r2SCAN gives CaPd₅Au₇ (space group #44) an EFG tensor eigenvalue Vzz for Ca of 0.76 ×10²¹ V/m², an electric field gradient asymmetry η at the calcium nucleus of 0.28, a magnitude of the Ca quadrupole coupling constant of 0.750 MHz and a highest ν_NQR(Ca) of 0.159 MHz. r2SCAN gives GaAl2As3 (space group Cc) an EFG tensor eigenvalue Vzz for Ga of 0.164 ×10²¹ V/m², an electric field gradient asymmetry η at the gallium nucleus of 0.90, a magnitude of the Ga quadrupole coupling constant of 0.677 MHz and a highest ν_NQR(Ga) of 0.381 MHz. r2SCAN predicts that TiMnRh2 (space group P4/mmm) has an EFG tensor eigenvalue Vzz for Ti of 1.60 ×10²¹ V/m², an electric field gradient asymmetry η at the titanium nucleus of 0.00, a magnitude of the Ti quadrupole coupling constant of 9.57 MHz, a highest ν_NQR(Ti) of 2.05 MHz, an EFG tensor eigenvalue Vzz for Mn of 0.56 ×10²¹ V/m² and an electric field gradient asymmetry η at the manganese nucleus of 0.00. r²SCAN+rVV10 gives BaAu₂SiTe₄ (space group #23) an EFG tensor eigenvalue Vzz for Ba of -4.22 ×10²¹ V/m², an electric field gradient asymmetry η at the barium nucleus of 0.74, a magnitude of the Ba quadrupole coupling constant of 24.1 MHz, a highest ν_NQR(Ba) of 13.1 MHz, an EFG tensor eigenvalue Vzz for Si of 0.55 ×10²¹ V/m² and an electric field gradient asymmetry η at the silicon nucleus of 0.90.